DFT (r2SCAN) gives the Si–Li complex (SiGa–LiGa) in wurtzite GaN (P6$_{3}$mc) (charge 0, Cs symmetry) a mean distance from Si to 4 N neighbours (for the defect's Si) of 1.776 Å, a mean distance from Li to 3 N neighbours (for the defect's Li) of 1.991 Å and a net spin moment of 1 μB.